{"formula": "hydroxylated monoclinic ZrO2(-111) surface (4.5 bridging OH/nm²)", "case": "surface O atom (bonded to H and Zr; 0.8 Å above the adsorbate-free surface's top heavy atom) beside intact adsorbed Ti(NMe2)4, adsorbate coverage of 0.75 per nm²", "xc": "r2SCAN+rVV10", "remark": "a bond of the surface opens", "d_O-H [Å]": 0.96, "d_O-Zr [Å]": 2.03}
{"formula": "hydroxylated wurtzite ZnO(0001), with 5.6 bridging OH per nm²", "case": "surface O atom (bonded to H and Zn; accepting an H bond from O; 0.6 Å above the adsorbate-free surface's top heavy atom) beside intact adsorbed SiMe3(NMe2), coverage 0.92 per nm²", "xc": "r2SCAN+rVV10", "remark": "the slab has an unscreened polarization field; a bond of the surface opens", "d_O-H [Å]": 0.96, "d_O-Zn [Å]": 1.93, "length of the hydrogen bond accepted from oxygen, measured between H and the acceptor [Å]": 2.02}
{"formula": "α-cristobalite SiO2(101) with 4.9 single silanols per nm²", "case": "O atom (in CH3AlClO3; bonded to H and O; accepting an H bond from O, donating an H bond to O) of the adsorbed product of the step O-AlMeCl* + O3 → O-AlCl(CH2-OOOH)* (earlier: AlMe2Cl monomer binds at O-H and loses Me as CH4), coverage 0.61 per nm²", "xc": "r2SCAN+rVV10", "remark": "the product may have lower forms", "d_O-H [Å]": 0.98, "O-O bond distance [Å]": 1.47, "length of the hydrogen bond accepted from oxygen, measured between H and the acceptor [Å]": 1.49, "H-to-acceptor separation in the H bond donated to oxygen [Å]": 2.05, "z coordinate relative to the highest non-hydrogen atom of the slab without adsorbate [Å]": 1.3}
{"formula": "amorphous Al2O3 with 7.2 OH groups/nm²", "case": "surface O atom (bonded to H and Al, and to Zn of the adsorbate; 0.5 Å below the adsorbate-free surface's top heavy atom) beside the adsorbed product of the step O-H* + ZnEt2 → O-ZnEt* + C2H6, adsorbate coverage of 0.90 per nm²", "xc": "r2SCAN+rVV10", "remark": "one small patch, and a learned potential made the glass; the surface is metastable, as it has a lower form; the product may have lower forms", "d_O-H [Å]": 0.96, "d_O-Al [Å]": 1.89, "d(O–Zn_ads) [Å]": 1.93}